DFT results

CaV3Sb4 [Fmmm], (001) surface, ending in Ca over 2 Sb; r2SCAN; local magnetic moment of the topmost V atoms: 1.74 μ_B
Sn2MoO6 [P4_2/mnm], (1 0 1) facet, top layer O, then Sn, O, O and Mo; r²SCAN+U; local magnetic moment of the topmost Mo atoms: 0.00 μ_B
Ni4Ir3 [I4/mmm], (1 0 3) facet, top layer a half-occupied layer of Ir, then Ir and Ni; r2SCAN; local magnetic moment of the topmost Ir atoms: 0.81 μ_B; local magnetic moment of the topmost Ni atoms: 0.96 μ_B
Ni5Pt2 [C2/m], (0 0 1) facet, top layer a half-occupied layer of Ni, then Pt; r2SCAN; local magnetic moment of the topmost Ni atoms: 0.98 μ_B; local magnetic moment of the topmost Pt atoms: 0.39 μ_B
Zr6FeAl2 [P-62m], (0001) facet, top layer a half-occupied layer of Zr3Fe, then Zr3Al2; r2SCAN; local magnetic moment of the topmost Fe atoms: 2.38 μ_B
TiNb4 [Fmmm], (1 1 1) facet, top layer a half-occupied layer of Ti, then Nb; r2SCAN; local magnetic moment of the topmost Ti atoms: 0.90 μ_B
C1b MnAuSn, (1 0 0) facet, top layer a half-occupied layer of Au, then MnSn; r2SCAN; local magnetic moment of the topmost Mn atoms: 4.25 μ_B
Mg3Fe4V6O24 [P-1], (010) surface, ending in O (out of FeO3) over FeO2 (out of FeO3) and V; r²SCAN+U; local magnetic moment of the topmost Fe atoms: 3.78 μ_B